Within HSE06 (partly with r²SCAN force constants) + T-matrix and Boltzmann transport, a phosphorus atom occupying an oxygen lattice site in monoclinic hafnium(IV) oxide in No. 14 (threefold O site, charge +1, P relaxed off the site, like an interstitial beside a vacancy, no free-carrier scattering, 1e20 defects/cm³) (remark: the same calculation in r2SCAN missed its lab check on dopants that give free carriers; the defect's scattering is probably a little low; the host's anharmonic force constants fit less well than usual) is found to have an average phonon-defect scattering rate at 1.5 THz due to force-constant changes only of 7.2 ns⁻¹, an average phonon-defect scattering rate at 2 THz due to force-constant changes only of 28 ns⁻¹, an average phonon-defect scattering rate at 3 THz due to force-constant changes only of 72 ns⁻¹, an average phonon-defect scattering rate at 4 THz due to force-constant changes only of 86 ns⁻¹, an average phonon-defect scattering rate at 6 THz due to force-constant changes only of 130 ns⁻¹ and an average phonon-defect scattering rate at 8 THz due to force-constant changes only of 130 ns⁻¹.

The recoil ejection of O from the surface of bare tetragonal SrTiO3(001), SrO-ended (kick along the outward normal to the O atom, which has 1 O-Ti and 4 O-Sr bonds to the surface and is outermost, 1.21 nm² cell at 0 K) was studied in r²SCAN molecular dynamics (remark: not checked against measurements; the fragment may still share charge with the slab where its flight was stopped), where its critical recoil energy equals 9.59 eV and its threshold recoil energy normalized to the frozen-atom removal energy equals 1.10.

Within r²SCAN+rVV10//rev-vdW-DF2, Co(CO)₄ on the Co/Si-terminated (100) surface of CoSi at an initial I coverage of 4.3 atoms nm⁻² (1.17 nm² cell) (remark: the same calculation in rev-vdW-DF2 missed its lab check on clean surfaces; it may split as it lands; the slab's lower magnetic state isn't used) is found to have an adsorption energy E_ads (negative = bound) of -2.55 eV.

As on Ge's site in rutile GeO2 in P42/mnm (charge 0, spin 1/2, about D2h symmetry, nucleus: Ge with 6 O at 1.87 to 1.92 Å, 2.9 Å from the atom with the most spin, mean of 2 alike) was studied in r²SCAN on HSE06 geometries (remark: this charge is never the stable one), where its Voronoi spin population of the atom equals 0.007 electrons.

thermal Ir ALD on Ir(211) with (EtCp)Ir(CHD) as the precursor and N₂H₄ as the co-reactant (doses: 10 Pa for 2 s then 100 Pa for 10 s, with 5 s purges, chd: 1,3-cyclohexadiene) was studied in a mean-field microkinetic model on rev-vdW-DF2 (worse than guessing on published processes) (remark: this model missed its lab check; every site acts as a step edge in the model; the precursor already loosens a ligand as it lands; the model has no sink for the precursor's carbon, so any that stays limits growth; by-products leave only because the model's crowding weakens their binding; self-limited growth), where its net Ir GPC at 400 °C equals 4.0 atoms/nm².

the ScSi(010) slab with one Ag atom substituted at the Si site 5.4 Å below its Sc-terminated surface (axes c < a < b) was studied in rev-vdW-DF2, where its height of Ag relative to the top atomic plane of the clean surface equals -5.31 Å, its off-centre displacement of the silver atom equals 0.07 Å, its closest silver–silicon contact distance equals 2.51 Å, its closest silver–scandium contact distance equals 2.78 Å, its q_Bader(Ag) equals -1.43 e and its maximum host-atom displacement Δr_max equals 0.10 Å.

the wet-etch step in which aqueous H₃PO₄ breaks the Sn-O bond of Sn(OH)₃-OZn(OH)(H₂O)₂ (cluster model of an IGZO- or ITO-type oxide of In, Ga, Zn or Sn) (3 further explicit waters, etchant at 1 mol/L, a path on which the metal first binds the new group) was studied in ωB97M-V/C-PCM//B3LYP-D4 (remark: this method missed its lab check; includes the metal's uptake of water; the metal may hold too few waters; forms with a further bridge, which can be much lower, were left out), where its free energy of the pre-reaction complex with respect to the isolated reactants at 25 °C equals -131.9 kJ mol⁻¹, its Gibbs free energy of the first transition state (Sn-O bond formation) relative to the separated reactants at 25 °C equals -125.3 kJ mol⁻¹, its Gibbs energy change at 25 °C from the separated reactants to the first intermediate (bond uncleaved, metal bearing a new group other than water) equals -175.0 kJ mol⁻¹, its Gibbs free energy of the second intermediate (bond intact, new non-water ligand on the metal) relative to the separated reactants at 25 °C equals -131.9 kJ mol⁻¹, its free energy of the third transition state (Sn-O bond breaking) with respect to the isolated reactants at 25 °C equals -131.9 kJ mol⁻¹ and its relative free energy of the product complex (PC) at 25 °C, with the sum of the isolated reactants set to zero equals -152.5 kJ mol⁻¹.

Within r2SCAN, Ca at the Σ5 (210)[001] symmetric tilt grain boundary in bcc Mo (substituting for Mo on the boundary plane, one solute atom per 0.89 nm²) (remark: this method missed its lab check) is found to have an energy of the segregated solute minus that of the solute on a substitutional site in bulk Mo of -0.56 eV.

Within r2SCAN, Ir interstitial in a-Al₂SiO₅ (charge 0, mean over cells) (remark: not checked against measurements; a learned potential made the glass) is found to have an overall barrier to travel 10 Å from the most stable position of 2.27 eV.

Hf on In's site next to a vacancy of Ga in InGaZnO4 in P2/m (with its cations ordered, on the In site with 6 O neighbours at a mean 2.19 Å, net spin 2 μB at charge 0 and 1 μB at charge -1) was studied in HISS + one-dimensional multiphonon theory with HSE06 coupling (remark: one charge is never the lowest (negative U); such values missed their lab check badly, and real capture can be far faster), where its direct nonradiative multiphonon electron capture cross section at T = 300 K, initial charge state 0 equals 5.9e-18 cm².

a supported Bi_5 cluster on bare GaAs(110) (lowest form found, unreacted with the surface) was studied in PBEsol (remark: the same calculation in r2SCAN+rVV10 missed its lab check), where its binding energy per atom relative to isolated adatoms (positive = bound) equals 0.69 eV, its binding energy of one atom to the rest of the adsorbed cluster, relative to an isolated adatom (positive if bound) equals 0.37 eV, its binding energy per atom relative to free atoms (positive = bound) equals 2.82 eV and its binding energy relative to separate adsorbed clusters of 3 and 2 atoms (positive if bound) equals 1.40 eV.

Within ωB97X-D3(BJ), the vapor-phase conversion of ReF₆ and SiH₂I₂ into ReF₅I and SiH₂FI by exchange of ligands is found to have an activation entropy at 298 K and 1 bar relative to the separated reactants on the doublet surface of -179.5 J/(mol K) and a ZPE contribution to ΔH‡ relative to the separated reactants on the doublet surface of 7.0 kJ mol⁻¹.

Within r2SCAN, an O atom (bonded to 1 In and 2 Ga; 3.04 Å from the defect) at interstitial H (charge -1; as a hydroxyl; nearest metals Ga at 2.5 Å, In at 2.7 Å, In at 2.8 Å, In at 3.2 Å and Ga at 3.2 Å) in amorphous 1:4:1 indium-gallium-zinc oxide (remark: such values missed their lab check; a learned potential made the glass; metals trap two of the electrons, and in HSE06 such forms are almost never as stable as charge +1) is found to have a ¹⁷O NMR quadrupolar coupling parameter C_Q of 5.81 MHz and an asymmetry parameter η of the electric field gradient tensor of 0.33.

the elementary step CH₃CH(CH₃)OH* → CH₃CH(CH₃)O* + H* on CH₂CHCHCH₂-covered Ru(0001) with 2.0 preadsorbed CH₂CHCHCH₂ per nm² (1.02 nm² cell) was studied in RPBE//rev-vdW-DF2, where its change in apparent activation energy relative to the clean surface, both measured from the gas phase equals 0.13 eV.

BP (F-43m) with C on 1.56% of the B sites (6.7×10²⁰ cm⁻³) (periodic array of neutral dopants, at the undoped r2SCAN lattice, no spin-orbit coupling) was studied in HSE06 on r²SCAN geometries (remark: not checked against measurements), where its free electrons per dopant equals 1 and its computed forbidden energy gap of the dopant-free host equals 1.964 eV.

Tungsten at a substitutional site in cubic diamond (carbon) (charge -1, spin 1/2, about D2d symmetry, nucleus: C with 3 C at 1.50 Å and 1 W at 1.86 Å, 1.86 Å from the atom with the most spin, mean of 4 alike) was studied in r²SCAN on HSE06 geometries (remark: in a test radical the isotropic part was over 25% off the all-electron value), where its A_iso(¹³C) equals -12.5 MHz and its dipolar part of the ¹³C hyperfine interaction, (A∥ − A_iso)/2 equals 0.77 MHz.

An O atom (bonded to 2 In and 2 Zn at 2.00 to 2.26 Å) in amorphous indium zinc oxide with an atomic In:Zn ratio of 5:1 (defect-free, quenched sample 4) was studied in HSE06 on r²SCAN geometries (remark: such values missed their lab check; a learned potential made the glass), where its ¹⁷O NMR quadrupolar coupling parameter C_Q equals -1.78 MHz.

The 12 non-hydroxyl O atoms (those within 4 Å of the defect) at interstitial H (charge -1; as a hydroxyl; nearest metals Zn at 2.5 Å, Zn at 2.6 Å, Zn at 2.6 Å, Ga at 2.7 Å and In at 2.7 Å) in amorphous In-Ga-Zn oxide (In:Ga:Zn = 2:1:3) was studied in r2SCAN (remark: not checked against measurements; a learned potential made the glass; it may ionize in a larger cell; metals trap two of the electrons, and in HSE06 such forms are almost never as stable as charge +1; without the cell's charged background, about 0.2 eV higher per unit of positive charge), where its average initial-state O 1s core-level binding energy shift relative to the same atoms in the defect-free structure equals 0.05 eV.

GaSb (F-43m) with Ge on 6.25% of the Sb sites (1.1×10²¹ cm⁻³) (periodic array of neutral dopants, at the undoped r2SCAN+rVV10 lattice, no spin-orbit coupling) was studied in TASK on r²SCAN geometries (remark: not checked against measurements), where its Fermi energy below the valence band edge for jellium doping of the pure host to the same hole density equals 0.413 eV.

the elementary step CH₂C(O)CHC(CH)O* → CH₂CCHC(CH)O* + O* at the Al/Ru-terminated (110) surface of RuAl was studied in r²SCAN+rVV10//rev-vdW-DF2 (remark: the same calculation in rev-vdW-DF2 missed its lab check; the slab's lower magnetic state isn't used), where its reaction barrier measured from the adsorbed reactant equals 0.80 eV.

Within r²SCAN+rVV10, the reaction AlCl3(g) → AlCl2* + Cl* (dissociative adsorption; AlCl2 goes to the N atom and Cl to the Al atom) at two top atoms that face each other across a trough (bare Al and bare N) on clean AlN(10-10) (1.23 nm² cell) (remark: its k-points omit Γ, so the gap may be too wide) is found to have a highest occupied orbital energy E_HOMO of the unreacted slab (vacuum level at zero) of -5.84 eV and a vacuum-referenced LUMO level of the slab prior to the reaction of -2.42 eV.

A missing oxygen atom in cubic scandium sesquioxide in No. 206 (net spin 1 μB at charge +1 and 0 μB at charge 0) was studied in r2SCAN (remark: this method missed its lab check), where its ε(0/+) − Ev equals 3.48 eV and its Ec − ε(0/+) equals 0.96 eV.

Si on Hf's site in HfSiO4 in I41/amd (net spin 1 μB at charge +1 and 0 μB at charge 0) was studied in DD-r²SCAN + one-dimensional multiphonon theory with HSE06 coupling (remark: the same atoms are lower as another defect; the carrier moves to other atoms on the way, and a lower barrier may exist; such values missed their lab check badly, and real capture can be far faster), where its direct multiphonon hole capture cross-section at 300 K, charge state 0 equals 1.4e-15 cm².

the elementary step CH₃CHCH₂* → CH₃CHCH* + H* on the Al/Cu-terminated θ-CuAl₂(101) surface was studied in rev-vdW-DF2 (remark: not checked against measurements), where its ΔrE for separately adsorbed species equals -0.22 eV.

Within r2SCAN, the (01-12) surface of TaN in P-6m2 (WC-type structure, 16.3 Å slab, cut between atomic planes 0.42 Å apart, with N outermost on one side and Ta on the other, reconstructed in a cell of 2.94 × 11.69 Å) (remark: r2SCAN probably overstates the clean faces' magnetism) is found to have a vacuum work function (on the side cut with N outermost) of 3.87 eV and a vacuum work function (on the side cut with Ta outermost) of 4.22 eV.

Within binary-encounter-Bethe (BEB) theory on Hartree-Fock orbitals with an ωB97M-V threshold, gaseous AlCl2(hmds) (name: (bis(trimethylsilyl)amido)dichloroaluminium) (remark: this method missed its lab check) is found to have a maximum total electron-impact ionization cross section of 32.8 Å².

Within RPBE+D4, Co diffusion along the coincidence interface of Cu(111) with two sheets of 2H-MoS2 (matched at 19:12 surface cells, rotated by 6.6°, MoS2 strained by -0.2% and -0.2%) (remark: the same calculation in r2SCAN missed its lab check; an idealized interface) is found to have an E_segr vs the solute in its ground-state site in bulk Cu (<0 = bound) of -0.23 eV.

strontium-doped monoclinic ZrO₂, S.G. P21/c, 3.12% cation-site doping, O-site vacancies 1.56% compensating and 3.12% uncompensated (stress-free, one quasi-random Zr31SrO61 cell) was studied in PBEsol (remark: not checked against measurements), where its tr(ε^S)/3 (static, relative) equals 21.7, its direction-averaged optical permittivity equals 6.19, its lowest principal static dielectric constant at constant strain equals 17.7, its second-largest principal static permittivity at constant strain equals 22.2 and its largest principal static εr at constant strain equals 25.1.

B diffusion along the coincidence interface of Rh(111) with bcc Ta(110) (matched at 6:5 surface cells, rotated by 19.5°, Ta strained by -0.4% and -2.4%) was studied in PBEsol (remark: the same calculation in r2SCAN missed its lab check; an idealized interface), where its E(substitutional B) − E(most stable B state there) equals 0.79 eV and its ΔE(B_i) relative to the most stable B state there equals 0.00 eV.

An O atom (bonded to 3 Ga at 1.84 to 2.00 Å) (the lower in coupling of 2 such) in Ga₂O₃ in the amorphous state (defect-free, quenched sample 8) was studied in r2SCAN (remark: such values missed their lab check; a learned potential made the glass; the sign means little, as η is near 1), where its ¹⁷O NMR quadrupolar coupling parameter C_Q equals 5.26 MHz and its asymmetry parameter η of the electric field gradient tensor equals 0.93.

InP (F-43m) with a substitutional gallium concentration of 1.2×10²¹ cm⁻³ (6.25% of the indium sublattice) (periodic array of neutral dopants, at the undoped r2SCAN+rVV10 lattice, no spin-orbit coupling) was studied in LAK on r²SCAN geometries (remark: not checked against measurements), where its Ω_cell × rms electron–dopant matrix element Mkk′ for k and k′ 1.07 Å⁻¹ apart at 0.81 eV from the band edge equals 33 eV Å³.

A Zn atom (bonded to 4 O at 1.91 to 2.08 Å) in amorphous 1:3:6 indium-gallium-zinc oxide (defect-free, quenched sample 6) was studied in r2SCAN (remark: such values missed their lab check; a learned potential made the glass), where its zinc-67 quadrupolar coupling C_Q equals -22.9 MHz and its asymmetry parameter η of the electric field gradient tensor equals 0.78.